Calculated properties

Crystal & Space group & System & Functional & Remark & Result \\
\hline
beta-Si3N4 & P63/m & Ge on Si's site next to a vacancy of N, on the N site with 3 Si neighbours at a mean 1.74 Å, net spin 1 μB at charge -2 and 0 μB at charge -3, in a metastable form at charge -3 & r2SCAN & such energies were too low in their lab check & vertical electron photoionization energy of the defect in charge state -3 1.78 eV; vertical PL energy, valence band hole captured by the defect at q = -3 3.21 eV \\
isolated system of one neutral hafnium atom and one neutral platinum atom & - & lowest electronic state found, the interaction energy over the bare nuclei's repulsion & scalar-relativistic r²SCAN & not checked against measurements; lacks spin-orbit coupling, which matters here & Coulomb screening factor for atoms 1.8 Å apart -1.92e-05; Coulomb screening factor for atoms 2 Å apart -0.000117 \\
O2 adsorbed on the clean GaAs(110) surface & - & coverage 0.74 per nm², intact & RPBE-D3//r²SCAN+rVV10 & the same calculation in r2SCAN+rVV10 missed its lab check; a bond of the surface opens & Ead (negative values indicate attraction to the surface) -0.67 eV \\
gas-phase electron-impact dissociative ionization e + AsOF2 → AsF2⁺ + O + 2e & - & - & ωB97M-V//ωB97X-D3(BJ) & not checked against measurements & 0 K thermochemical threshold energy 12.34 eV \\
rhombohedral molybdenum disulfide & - & Se-for-S substitution, on the 3a site with 3 Mo neighbours at a mean 2.40 Å & r²SCAN+rVV10 & - & selenium Bader net charge at a total defect charge of 0 -0.45 e \\
HNEtMe adsorbed on bare Co(0001) & - & coverage 1.19 per nm², intact & r²SCAN+rVV10 & this method missed its lab check & Ead (negative values indicate attraction to the surface) -1.25 eV \\
HfZrO4 & Pc & Na migration by the interstitial mechanism, an ordered alloy, path: the lowest for long-range travel along one line, charge +1 & r2SCAN & not checked against measurements & migration energy 2.21 eV \\
isolated system of one neutral sodium atom and one neutral indium atom & - & lowest electronic state found, head-on collision, by centre-of-mass energy & scalar-relativistic ωB97M-V & not checked against measurements & distance of closest approach at 1000 eV 0.508 angstrom; distance of closest approach at 3000 eV 0.3382 angstrom \\
CH3C(O)CC(CH3)O adsorbed on Ru/Si-terminated CsCl-type RuSi(110) & - & - & rev-vdW-DF2 & - & shortest O–Si bond length between adsorbate and surface 1.78 angstrom; shortest C–Ru bond length between adsorbate and surface 2.14 angstrom; maximum C–C bond distance in the adsorbate 1.50 angstrom; carbon–oxygen bond length in the adsorbate 1.32 angstrom \\
H-terminated Ge(100)-(2×1) with one H per dimer atom & - & reaction Ge-H* + HfCl4 → Ge-HfCl3* + HCl (ligand exchange on a hydrogen-ended surface), 1.28 nm² cell & rev-vdW-DF2//r²SCAN+rVV10 & not checked against measurements & Ea from the adsorbed state 1.40 eV; relative energy of the transition state (zero = separated reactants) 0.94 eV; backward barrier from the adsorbed products 0.22 eV; energetic span δE, max(Ej − Ei) with state j after state i, desorption included 1.54 eV \\
SiF4 adsorbed on bare Mo(110) & - & coverage 0.89 per nm², intact & r²SCAN+rVV10 & at best metastable, as a reacted form is lower in r2SCAN+rVV10 & surface distortion energy 0.12 eV; adsorbate preparation energy 3.71 eV; adsorbate-surface interaction energy E_int at the adsorbed geometry -4.42 eV; non-local van der Waals contribution to the adsorption energy -0.36 eV; adsorption-induced change in zero-point energy -0.02 eV; largest harmonic wavenumber of the adsorbed species 908 cm⁻¹ \\
clean CoSi2(111) with the surface stacking sequence Si/Co/Si & - & Cl atom (in Cl3Zr; bonded to Zr, and to Si of the surface; one of 2 alike) of reacted ZrCl4 (split into Cl3Zr (on Co and Si) and Cl (on Co and Si)), coverage 0.91 per nm² & RPBE ΔSCF on r²SCAN+rVV10 geometries & its lab check passed, but had no case like this; other products may be lower & chlorine 2p3/2 electron binding energy below the Fermi level after calibration against a single experimental peak 198.77 eV \\